Computed values

Crystal, Space group, Case, Functional, Remark, Result
CoPt8 (100) surface, I4/mmm, 12.4 Å film, HSE06, doubtful, WF 5.03 eV
YAuAgIn (110) surface, F-43m, 4.9 Å film, r2SCAN, -, mean density of states in a window of roughly ±0.2 eV centred on EF 0.532 states/eV per atom
La4MnOSe6, P6_3mc, "Hf_La (site 1 of 2), 1 in 8", r2SCAN, -, length of lattice vector a 9.865 Å; c-axis length 6.888 Å; mean distance between the dopant and the closest atom 1.976 Å; relative change in volume per atom -2.002 %
HfMnSi, Pnma, "As substituting for Si, 12.5% As", PBEsol, "doubtful: the average over energy may be far from the value at the Fermi level itself, and can even change the other way", spin polarization around the Fermi energy 16.49 %
YGaAl2, P4/mmm, -, rev-vdW-DF2, -, mean density of states in a window of roughly ±0.4 eV centred on EF 0.346 states/eV per atom
CrFe3Sb4, P-3m1, -, HSE06, -, net spin moment 1.45 μB/atom
Cd2Hg2SiGeSe8, C2, -, MACE-MPA-0 (machine-learned potential), -, transverse sound velocity vt of the polycrystalline aggregate 1.577 km/s; elastic Debye temperature θD 172.2 K
orthorhombic barium disilicide, Pnma, "Ag_Si (site 2 of 3), 1 in 16", r2SCAN, -, total magnetic moment per cell 1 μ_B; maximum atom-resolved spin moment 0.100 μ_B
Cd2Hg2S2SeTe, Amm2, -, r2SCAN, -, formation energy from the elements -0.44 eV/atom
YAgSSe (100) surface, P2_1, 12.5 Å film, PBEsol, -, conduction band minimum below the vacuum level 3.75 eV
Zr3TiTe8, C2/m, "V_Te^0 (site 1 of 4), 24-atom cell", r2SCAN+D3(BJ), -, mean density of states in a window of roughly ±0.4 eV centred on EF 0.458 states/eV per atom
Ba2Nb5O9, P4/mmm, "Fe_Nb (4-fold site), 1 in 10", HSE06, -, total magnetic moment per cell 1.67 μ_B; maximum atom-resolved spin moment 3.207 μ_B
KGeF3 (010) surface, P2_1/m, 11.2 Å film, SOGGA, -, calculated minimum direct band gap 4.404 eV
LaAu4AgGa2, R-3m, "(11-20) surface, 6.7 Å film", PBEsol, -, surface formation energy 0.92 J m⁻²
Sr2IrGe, Amm2, "(110) surface, 9.5 Å film", BLYP, -, WF 2.68 eV
La3BiSe2 (10-10) surface, P-3m1, 15.2 Å film, rev-vdW-DF2, -, WF 3.27 eV